{"compound": "InGaO3 II", "method": "r2SCAN+rVV10", "largest principal effective mass of holes [m_0]": 4.08, "splitting between the top two valence bands at the VBM [eV]": 0.30, "minimum energy separation to the next conduction band for states near the CBM [eV]": 1.93, "closest approach in energy of the top valence band to the next lower band around the VBM [eV]": 0.02}
{"compound": "PbZnF6", "space_group": "R-3, No. 148", "method": "r2SCAN+rVV10", "largest principal effective mass of holes [m_0]": 3.61, "splitting between the top two valence bands at the VBM [eV]": 0.00, "minimum energy separation to the next conduction band for states near the CBM [eV]": 5.00, "closest approach in energy of the top valence band to the next lower band around the VBM [eV]": 0.00}
{"compound": "Li2SnF6", "space_group": "P-31m, No. 162", "method": "r2SCAN+rVV10", "largest principal effective mass of holes [m_0]": 16.98, "splitting between the top two valence bands at the VBM [eV]": 0.20, "minimum energy separation to the next conduction band for states near the CBM [eV]": 5.00, "closest approach in energy of the top valence band to the next lower band around the VBM [eV]": 0.00}